Computed values

At the r2SCAN ΔSCF on r2SCAN+rVV10 geometries level, a surface Ir atom (bonded to 9 Ir, and to N of the adsorbate; 0.2 Å above the adsorbate-free surface's top heavy atom; one of 2 alike) beside intact adsorbed Ti(NMe2)4 on bare Ir(111) slab (coverage 0.98 per nm²) (remark: its lab check passed, but had no case like this) shows a core-level Ir 4f7/2 binding energy (from the Fermi level, calibrated to one measured line) of 60.69 eV, a core-level Ir 4f7/2 binding-energy shift (relative to the substrate's own line) of -0.12 eV, an initial-state part of the Ir 4f7/2 shift (relative to the substrate's own line) of -0.24 eV and a final-state (screening) part of the Ir 4f7/2 shift (relative to the substrate's own line) of 0.12 eV.